Compound & Space group & System & Functional & Remark & Result & experiment \\
\hline
magnesium cadmium zinc oxide (Mg$_{2}$CdZn$_{3}$O$_{6}$) & P3m1, no. 156 & Va$_\text{O}$ (q = 0) defect (site 4 of 6), 36-site supercell, all Δμ = 0 relative to the elemental phases & MACE-MPA-0 (machine-learned potential) & - & E$_{form}$ 4.31 eV & - \\
indium gallium aluminum phosphide (In$_{4}$GaAlP$_{6}$) & Pm, no. 6 & - & HSE06@PBE & - & calculated width of the largest electronic gap close to E$_{F}$ 1.517 eV; calculated HOMO-LUMO energy gap ΔE$_{HL}$ 1.517 eV & - \\
indium gallium selenide (In$_{5}$GaSe$_{6}$) & Cm, no. 8 & 2D form, 2-layer & HSE06@PBE & - & calculated band-gap energy 1.72 eV & - \\
niobium tungsten sulfide (NbW$_{2}$S$_{6}$) & Cm, no. 8 & 2D form, 1L & PBE+D3(BJ) & - & cleavage energy E$_{cl}$ 0.62 J/m2 & - \\
Pt2Mo-type MoNi$_{2}$ & - & (110) slab, 6.3 Å thick & PBEsol & - & work function Φ 4.96 eV & - \\
CoZnAsBr & R3m & (11-20) surface, 7.0 Å film & PBEsol & - & E$_{surf}$ 0.19 J/m2 & - \\
cadmium mercury sulfide (Cd$_{5}$HgS$_{6}$) & Pm, no. 6 & In$_\text{Cd}$ defect (site 1 of 5), 1 in every 10 substituted & r2SCAN & - & substitutional energy 0.72 eV & - \\
ordered PbS$_{0.75}$Se$_{0.25}$ & R$\bar{3}$m, no. 166 & Te$_\text{Se}$ defect, 1 in every 4 substituted & PBEsol & - & calculated HOMO-LUMO energy gap ΔE$_{HL}$ 0.086 eV & - \\
intermetallic Fe$_{2}$CoNi & P4/mmm, no. 123 & Mn$_\text{Fe}$ defect (next to 8 Co and 4 Fe), x_Mn = 16.7% & PBEsol & - & unit-cell parameter a 2.455 Å; unit-cell parameter c 21.00 Å; average distance from the impurity site to the 12 nearest atoms 2.419 Å; change in cell volume per atom -2.176 % & - \\
intermetallic MgPb & P4/mmm, no. 123 & - & PBE & - & atomic volume 26.4 Å3/atom & - \\
MoNiP2 & P-3m1 & neutral P vacancy, under +0.8% of biaxial strain in the (0001) plane (on the ordered crystal's own axes), 36-atom cell, from the pure elements & SevenNet-l3i5 (machine-learned potential) & - & E$_{form}$ 0.75 eV & - \\
wurtzite MgTe & - & Va$_\text{Mg}$ (q = 0) defect, supercell size: 36 atoms & r2SCAN & - & average outward displacement of the defect's nearest neighbors -0.050 Å; maximum atomic displacement in the host lattice 0.147 Å & - \\
AsIn$_{3}$Sb$_{2}$ & Imm2, no. 44 & (100) slab, 4.6 Å thick & PBE & - & E$_{surf}$ 0.30 J/m2 & - \\
intermetallic Al$_{3}$Zn & Pm$\bar{3}$m, no. 221 & (111) slab, 9.3 Å thick & LDA & - & work function Φ 4.09 eV & - \\
zinc nickel chromium selenide (ZnNiCr$_{4}$Se$_{8}$) & F$\bar{4}$3m, no. 216 & - & PET-OMat-S (machine-learned potential) & - & bulk elastic modulus 70 GPa & - \\
GeMgO$_{3}$ & C2/m, no. 12 & - & MACE-MPA-0+D3(BJ) (machine-learned potential) & - & enthalpy of formation -2.38 eV atom⁻¹ & GeMgO3 (phase not stated): formation enthalpy = -1208.3 kJ/mol, or -2.5046 eV/atom (298 K) \\
B$_{2}$NP & R3m, no. 160 & - & r2SCAN & - & m$_{h}$* (harmonic average over directions) 0.289 m₀ & - \\
rutile TiO2 & P42/mnm & (001) surface, 7.4 Å film & PBEsol & - & mean NN distance 1.868 Å; height difference between the highest and lowest nuclei in the film 5.913 Å; shortest interatomic distance 1.805 Å & - \\
yttrium silver tungsten oxide (YAgW$_{2}$O$_{8}$) & C2/m, no. 12 & - & PBE0 & - & calculated band-gap energy 5.19 eV & - \\
BiSb$_{3}$Se$_{2}$Te$_{4}$ & Pm, no. 6 & 2D form, 2-layer & HSE06@PBE & - & calculated smallest direct gap 0.708 eV & - \\
W & Im-3m & (110) surface, 11.2 Å film & PW91 & - & DOS near E$_{F}$ (about ±0.2 eV) 0.673 states/eV per atom & - \\
AlB3N2P2 & Imm2 & - & GFN1-xTB (tight binding) & - & atomic volume 13.3 Å3/atom & - \\
ordered GeS$_{0.5}$Se$_{0.25}$Te$_{0.25}$ & Cm, no. 8 & 2D form, 2-layer & LDA & - & calculated smallest direct gap 0.880 eV & - \\
ordered Cd$_{0.5}$Zn$_{0.5}$S & P$\bar{4}$m2, no. 115 & Cd$_\text{S}$ (q = 0) defect, 32-site supercell, all Δμ = 0 relative to the elemental phases & PET-OMat-S (machine-learned potential) & - & E$_{form}$ 3.87 eV & - \\
AsIn$_{3}$PSb & Cm, no. 8 & Sb$_\text{As}$ (q = 0) defect, 36-site supercell, all Δμ = 0 relative to the elemental phases & r2SCAN & doubtful: it includes the strain energy of another functional's geometry & E$_{form}$ 0.46 eV & - \\
ordered Sn$_{0.5}$Si$_{0.5}$O$_{2}$ & P2$_{1}$2$_{1}$2, no. 18 & (010) slab, 4.9 Å thick & WC & - & calculated smallest direct gap 2.989 eV & - \\
Nb5V2 & C2/m & (100) surface, 9.3 Å film & r2SCAN & doubtful: it includes the strain energy of another functional's geometry & E$_{surf}$ 2.28 J/m2 & - \\
Ge7C & Cm & - & LDA & - & enthalpy of formation 0.29 eV atom⁻¹ & - \\
ordered Sn$_{0.4}$Ge$_{0.6}$Se$_{0.2}$Te$_{0.8}$ & Cm, no. 8 & (010) slab, 8.5 Å thick & PET-OMAD-S (machine-learned potential) & - & E$_{surf}$ 0.29 J/m2 & - \\
intermetallic RhRu$_{2}$ & P$\bar{3}$m1, no. 164 & (10$\bar{1}$1) slab, 11.0 Å thick & PBEsol & - & DOS near E$_{F}$ (about ±0.2 eV) 1.321 states/eV per atom & - \\
zirconium oxide (ZrO$_{2}$) & P4$_{2}$/nmc, no. 137 & (100) slab, 3.6 Å thick & PBE & - & calculated smallest direct gap 3.704 eV & ZrO2 (tetragonal, P42/nmc): smallest direct gap = 5.87 eV (film, nanostructure, 5 nm layers in Al2O3 nanolaminate, Al2O3 absorption subtracted, optical transmission and reflection) \\
scandium gallium nitride (Sc$_{2}$GaN$_{3}$) & I4/mmm, no. 139 & - & r2SCAN & doubtful: it includes the strain energy of another functional's geometry & enthalpy of formation -1.47 eV atom⁻¹ & - \\